| formula | space group | case | theory | remark | surface energy [J/m2] | experimental value |
|---|---|---|---|---|---|---|
| fcc indium | - | (311) slab | r²SCAN+rVV10 | - | 0.55 | In (I4/mmm): mean surface energy = 0.6 J/m² |
| AlGa₃Mg₃ | No. 44 | (015) slab | DFT-r2SCAN | - | 0.81 | - |
| Zr₂Hf₂C₃ | No. 15 | (001) slab | DFT-r2SCAN | - | 1.94 | - |
| elpasolite InNaK₂F₆ | - | (100) slab | DFT-r2SCAN | perhaps lowered by a distortion | 0.54 | - |
| AuZr₃S | No. 63 | (023) slab | DFT-r2SCAN | - | 1.50 | - |
| SrYGa3O7 | Cmm2 | (131) surface, another cut | r²SCAN+rVV10 | may be polar | 1.40 | - |
| AgCd2AlTe4 | I-4 | (110) surface | DFT-r2SCAN | may be polar | 0.35 | - |
| Zr₂YN₃ | No. 139 | (110) slab | DFT-r2SCAN | - | 1.34 | - |
| Ni3InGa2 | P6/mmm | (0001) surface, no spin | DFT-r2SCAN | - | 1.48 | - |
| CsAsTe2 | P21/c | (021) surface | r²SCAN+rVV10 | - | 0.25 | - |
| zinc aluminum telluride (ZnAl₂Te₄) | No. 82 | (110) slab | DFT-r2SCAN | may be polar | 0.49 | - |
| Ni₂Y₂Se | No. 166 | (0001) slab | DFT-r2SCAN | - | 1.06 | - |
| Sr6Nb2O11 | P1 | (1-13) surface | DFT-r2SCAN | - | 1.04 | - |
| Be₂ZnBaO₄ | No. 190 | (101̄3) slab | DFT-r2SCAN | - | 1.06 | - |
| Mg₂Ge₃O₈ | No. 186 | (101̄2) slab | r²SCAN+U | may be polar | 1.39 | - |
| GaHg₂CuS₄ | No. 82 | (103) slab | DFT-r2SCAN | - | 0.43 | - |
| Mg₃Te₂Se | No. 9 | (221̄) slab | r²SCAN+rVV10 | - | 0.62 | - |
| Cs₃SCl | No. 62 | (100) slab | DFT-r2SCAN | - | 0.15 | - |
| cotunnite-type calcium fluoride | - | (102) slab | r²SCAN+rVV10 | - | 0.89 | CaF2 (phase not stated): surface energy = 0.45 J/m² (78 K) |
| Sc₂YTe | No. 63 | (131) slab | r²SCAN+rVV10 | - | 1.19 | - |
| MgHg4S5 | I-4m2 | (001) surface | DFT-r2SCAN | - | 0.19 | - |
| Ga₂Sr₃O₆ | No. 139 | (001) slab | DFT-r2SCAN | - | 0.75 | - |
| wurtzite lithium bromide | - | (202̄1) slab | DFT-r2SCAN | - | 0.28 | - |
| Ru₂NaK₃O₈ | No. 15 | (112) slab | DFT-r2SCAN | - | 0.35 | - |